Simulation summary

When VMnCr (Cmmm, #65) (1 + 1 superlattice) is calculated with PET-OMat-S (machine-learned potential), the G_VRH is 105.7 GPa, the isotropic Young's modulus in the Voigt–Reuss–Hill (VRH) scheme is 269.9 GPa, the VRH Poisson's ratio is 0.277, the longitudinal wave speed cL in a polycrystal is 6.799 km/s, the transverse wave speed cT in a polycrystalline solid is 3.775 km/s and the θD from elastic constants is 550.1 K. When HgCu2SbSe4 (I-42m, #121) is calculated with PET-MAD-S 1.6 (machine-learned potential), the G_VRH is 6.59 GPa, the isotropic Young's modulus in the Voigt–Reuss–Hill (VRH) scheme is 19.01 GPa, the single-crystal elastic constant C11 is 65.71 GPa, the single-crystal elastic constant C12 is 50.17 GPa, the single-crystal elastic constant C13 is 49.70 GPa and the single-crystal elastic constant C33 is 68.90 GPa.